| crystal | case | method | remark | result |
|---|---|---|---|---|
| polar o-phase (Pca21) ZrO2 (111) film with 5 layers of metal ions and vacuum on both sides | 3 adsorbed H2O per face in a 46 Å² cell, negative face given 1 H⁺ taken from the positive face, polar direction c | r2SCAN+rVV10 | not checked against measurements | polar displacement at the film center normalized to the bulk value (along the bulk polar direction) 107 %; absolute in-plane polar displacement of the cations with respect to the anions at mid-film 0.249 angstrom; polar cation shift u_⊥ w.r.t. anions (film center, toward the + face) 0.183 angstrom |
| polar o-phase (Pca21) HfO2 (010) film with 8 layers of metal ions and vacuum on both sides | polarization axis c, lattice free to relax in plane, areas based on the as-cleaved geometry, adsorbate-free | r2SCAN+rVV10 | not checked against measurements | polar displacement at the film center normalized to the bulk value (along the bulk polar direction) 103 %; absolute in-plane polar displacement of the cations with respect to the anions at mid-film 0.297 angstrom; magnitude of the out-of-plane cation–anion polar displacement at the film center 0.000 angstrom |
| a free-standing (100) film of 6 cation layers cut from polar orthorhombic (Pca21) Hf0.5Zr0.5O2 | polar axis c, Hf and Zr in alternate planes, with 2 HF taken up on each face per 26 Å² cell | r2SCAN+rVV10 | not checked against measurements | polar displacement at the film center normalized to the bulk value (along the bulk polar direction) 100 %; absolute in-plane polar displacement of the cations with respect to the anions at mid-film 0.288 angstrom; polar cation shift u_⊥ w.r.t. anions (film center, toward the + face) 0.006 angstrom |
| a free-standing (0001) film of 3 cation layers cut from wurtzite (P63mc) AlN | 2×2 cell, with 1 × (N³⁻ added on the positive face and N³⁻ taken off on the negative face) per 33 Å² cell | r2SCAN+rVV10 | not checked against measurements | polar displacement at the film center normalized to the bulk value (along the bulk polar direction) 94 %; absolute in-plane polar displacement of the cations with respect to the anions at mid-film 0.002 angstrom; polar cation shift u_⊥ w.r.t. anions (film center, toward the + face) 0.555 angstrom |
| a free-standing (11-20) film of 5 cation layers cut from wurtzite (P63mc) ZnO | bare | r2SCAN+rVV10 | not checked against measurements | polar displacement at the film center normalized to the bulk value (along the bulk polar direction) 104 %; absolute in-plane polar displacement of the cations with respect to the anions at mid-film 0.649 angstrom; magnitude of the out-of-plane cation–anion polar displacement at the film center 0.000 angstrom |
| substrate-free film of 8 cation layers cut parallel to (10-10) from a wurtzite-type GaN crystal (P63mc) | adsorbate-free | r2SCAN+rVV10 | not checked against measurements | polar displacement at the film center normalized to the bulk value (along the bulk polar direction) 100 %; absolute in-plane polar displacement of the cations with respect to the anions at mid-film 0.643 angstrom; magnitude of the out-of-plane cation–anion polar displacement at the film center 0.000 angstrom |